Q: What does r2SCAN meta-GGA give for hexagonal ZnKP (P63/mmc)?
A: The modulus of rigidity is 30 GPa and the Young modulus is 73 GPa.

Task: estimate the r2SCAN meta-GGA result for tetragonal Os2SrAs2 (I4/mmm).
Answer: bulk elastic modulus 90 GPa